Calculated properties

Within AM05, AuPdSn (I4mm) (on the lattice of AgAuSn) is found to have a density of states N(E) averaged over approximately E$_F$ ± 0.2 eV of 0.381 states/eV per atom.